Computed values

Within revPBE, the (100) facet of orthorhombic MoWTa (Fmm2, no. 42) (6.4 Å film) is found to have a N(E) within ~0.2 eV of EF of 1.310 states/eV per atom.
Within DFT (PBEsol), the (112̄0) facet of rhombohedral NbSiC₂ (R3m, no. 160) (8.0 Å film) is found to have a N(E) within ~0.2 eV of EF of 0.292 states/eV per atom.
Within DFT (PBEsol), the (100) facet of tetragonal NiCoHfSi₂ (P4/nmm, no. 129) (3.7 Å film) is found to have a N(E) within ~0.2 eV of EF of 0.739 states/eV per atom.
The (101) facet of L10 AuAg (P4/mmm, no. 123) (9.6 Å film) was studied in DFT (PBE), where its N(E) within ~0.2 eV of EF equals 0.312 states/eV per atom.